Simulation summary

[DD-RSH-CAM] InAl7N8 [Cm], Ir on In's site, an ordered alloy: distance from the Ir atom to its nearest neighbour, N (charge +2) = 1.90 Å, displacement of the Ir atom from the lattice site (charge +2) = 0.10 Å, distance from the Ir atom to its nearest neighbour, N (charge +1) = 1.96 Å, displacement of the Ir atom from the lattice site (charge +1) = 0.14 Å, distance from the Ir atom to its nearest neighbour, N (charge 0) = 2.02 Å, displacement of the Ir atom from the lattice site (charge 0) = 0.08 Å
[DD-RSH-CAM] Al7 B1 N8 [#8], Ir_Al, chemically ordered alloy, 4b site, 4 N neighbors, mean bond length 1.90 Å: distance from the Ir atom to its nearest neighbour, N (charge +4) = 1.76 Å, displacement of the Ir atom from the lattice site (charge +4) = 0.13 Å, distance from the Ir atom to its nearest neighbour, N (charge +3) = 1.79 Å, displacement of the Ir atom from the lattice site (charge +3) = 0.21 Å, distance from the Ir atom to its nearest neighbour, N (charge +2) = 1.82 Å, displacement of the Ir atom from the lattice site (charge +2) = 0.26 Å